monoclinic ThAu₂Na₂Te₄ [C2/m, monoclinic] by r2SCAN+rVV10 -> VBM-referenced center of mass of the occupied Te 5s partial DOS -11.52 eV, number of electrons in occupied 5p states per Te atom 4.6, VBM-referenced center of mass of the occupied Te 5p partial DOS -2.96 eV